We ran HSE on an O vacancy with added F near the interface of SiO2 on Si0.75Ge0.25(001) strained to Si (a-SiO2 side of interface 1, d = 1.8 Å) (remark: one site in one model; its depth differs with its charge; this method missed its lab check) and found that its trap energy ET − EV for the +1/0 transition, with respect to the Si0.75Ge0.25 valence band is 0.59 eV.